- trigonal Cd3ZnS3Te (space group P3m1, #156), Te_S^0 (next to 4 Cd), 32-atom cell: HSE06 computed widest gap in the density of states around E_F 0.748 eV, computed occupied-unoccupied gap 0.748 eV
- MgZrRhIn (space group F-43m), neutral Mg-on-Rh antisite, 32-atom cell: HSE06 computed widest gap in the density of states around E_F 0.407 eV, computed occupied-unoccupied gap 0.000 eV
- monoclinic CdHg2S2Se (space group C2, #5), V_S^0, 24-atom cell: PBEsol0 computed widest gap in the density of states around E_F 2.408 eV, computed occupied-unoccupied gap 2.408 eV
- rhombohedral ZnSb2Te (space group R3m, #160), Se_Te, 1 in 7: r²SCAN50 computed widest gap in the density of states around E_F 1.901 eV, computed occupied-unoccupied gap 1.901 eV
- monoclinic CoTeBr (space group Cm, #8), V_Co^0, 36-atom cell: evGW0@r²SCAN computed widest gap in the density of states around E_F 0.750 eV, computed occupied-unoccupied gap 0.750 eV
- InAl4P4Sb (space group R3m): HSE06 computed widest gap in the density of states around E_F 0.926 eV, computed occupied-unoccupied gap 0.926 eV
- monoclinic TlIn5S6 (space group P21/m, #11), Ga_Tl, 1 in 4: r²SCANh computed widest gap in the density of states around E_F 1.768 eV, computed occupied-unoccupied gap 1.768 eV
- tetragonal magnesium dicarbide (space group P42/mnm, #136), Au_Mg, 25% Au: LAK computed widest gap in the density of states around E_F 1.725 eV, computed occupied-unoccupied gap 0.000 eV
- AlBN2 (space group Imm2), Zn at the B position (site 1 of 3), 25% Zn: HSE06+D3(BJ) (remark: doubtful) computed widest gap in the density of states around E_F 1.809 eV, total magnetization of the cell 0.120 Bohr magnetons, maximum local spin moment 0.080 Bohr magnetons
- monoclinic In4TeS3 (space group Pm, #6), V_In^0 (site 1 of 4), 32-atom cell: HSE06 computed widest gap in the density of states around E_F 1.222 eV, computed occupied-unoccupied gap 0.000 eV
- trigonal InAl2As3 (space group P3m1, #156): RS-DDH computed widest gap in the density of states around E_F 1.436 eV, computed occupied-unoccupied gap 1.436 eV
- trigonal TlCdSbBr6 (space group P312, #149): CAM-B3LYP computed widest gap in the density of states around E_F 5.861 eV, computed occupied-unoccupied gap 5.861 eV
- orthorhombic VNbO4 (space group Pmma, #51), Ta_Nb, 1 in 4: HSE06 (remark: doubtful) computed widest gap in the density of states around E_F 1.239 eV
- orthorhombic SnSiGe2 (space group Pmc21, #26), Si_Ge^0 (site 2 of 2), 32-atom cell: HSE06 computed widest gap in the density of states around E_F 0.375 eV, computed occupied-unoccupied gap 0.375 eV
- Ni2SiO4 (space group Fd-3m), H substituting for O, 3.12% H: DSH computed widest gap in the density of states around E_F 3.028 eV, computed occupied-unoccupied gap 3.028 eV, total magnetization of the cell 31 Bohr magnetons, maximum local spin moment 1.832 Bohr magnetons
- SbSeCl, atomically thin sheet: PBEsol computed widest gap in the density of states around E_F 1.279 eV, computed occupied-unoccupied gap 1.279 eV
- pyrite-type platinum dinitride, Y_Pt, 1 in 8: BEEF-vdW computed widest gap in the density of states around E_F 0.229 eV, computed occupied-unoccupied gap 0.000 eV
- orthorhombic lanthanum sulfofluoride (space group Pnma, #62): PBEsol computed widest gap in the density of states around E_F 2.950 eV, computed occupied-unoccupied gap 2.950 eV [experiment: LaSF (tetragonal, PbFCl type, P4/nmm): optical gap 3.0 eV (diffuse reflectance)]
- rhombohedral SrPdF6 (space group R-3, #148), S_F, 1 in 24: DD-r²SCANH computed widest gap in the density of states around E_F 4.511 eV, computed occupied-unoccupied gap 4.511 eV, total magnetization of the cell 1 Bohr magnetons, maximum local spin moment 0.669 Bohr magnetons
- tetragonal Ga2GeS (space group I-42d, #122), Si_Ge, 1 in 8: PBE0 computed widest gap in the density of states around E_F 2.211 eV, computed occupied-unoccupied gap 2.211 eV
- BeHg2Te3 (space group P3m1): r²SCAN0 (remark: doubtful) computed widest gap in the density of states around E_F 1.269 eV
- ZnBi2MnO6 (space group R3), Hg substituting for Zn, 1 in 4: TPSSh computed widest gap in the density of states around E_F 1.731 eV, computed occupied-unoccupied gap 1.731 eV, total magnetization of the cell 12 Bohr magnetons, maximum local spin moment 2.772 Bohr magnetons
- monoclinic NaAlPO4F (space group C2/c, #15), O_i^0, 48-atom cell: DSH computed widest gap in the density of states around E_F 10.23 eV, computed occupied-unoccupied gap 10.23 eV
- FrHClBr (space group Pm): N12 computed widest gap in the density of states around E_F 4.551 eV, computed occupied-unoccupied gap 4.551 eV
- rhombohedral caesium hexachloroniobate(V) (space group R-3m, #166), Sn_Nb, 1 in 4: HSE06 computed widest gap in the density of states around E_F 2.891 eV, computed occupied-unoccupied gap 0.167 eV, total magnetization of the cell 1 Bohr magnetons, maximum local spin moment 0.116 Bohr magnetons
- monoclinic Cu2HgGeS3Se (space group Cm, #8), In_Hg, 1 in 4: HSE06 computed widest gap in the density of states around E_F 0.718 eV, computed occupied-unoccupied gap 0.000 eV
- orthorhombic Sc2AlN3 (space group Pmmn, #59), Ga_Sc (site 2 of 2), 1 in 16: HISS computed widest gap in the density of states around E_F 2.162 eV, computed occupied-unoccupied gap 2.162 eV
- trigonal In7GaSe5S3 (space group P3m1, #156), Al_In (site 1 of 7), 14.3% Al: HSE06+D3 computed widest gap in the density of states around E_F 1.508 eV, computed occupied-unoccupied gap 1.508 eV
- monoclinic H4MnO2Br2 (space group C2/m, #12), V_H^0, 36-atom cell: DD-RSH-CAM (remark: not the ground state; doubtful) computed widest gap in the density of states around E_F 3.893 eV
- 1T-SnSe2 (space group P-3m1), W substituting for Sn, 1 in 9: SCAN computed widest gap in the density of states around E_F 0.293 eV, computed occupied-unoccupied gap 0.000 eV [experiment: undoped SnSe2 (CdI2 type (C6), P-3m1): band gap 1.0 eV (indirect)]
- tetragonal YGe2NbO8 (space group I-4m2, #119): WC computed widest gap in the density of states around E_F 2.824 eV, computed occupied-unoccupied gap 2.824 eV
- monoclinic K2PdTe2 (space group C2/m, #12): WC computed widest gap in the density of states around E_F 0.440 eV, computed occupied-unoccupied gap 0.440 eV